Simulation summary

r2SCAN+D4 run on C4H12Al2B12Cl12 (P21/c) finished: calculated direct gap E_g,dir = 3.576 eV
MACE-MPA-0 (machine-learned potential) run on Mn2BeMgTe4 (R3m, rhombohedral) (remark: not the ground state; without LO-TO splitting) finished: highest-frequency Γ mode without LO–TO splitting = 461 cm⁻¹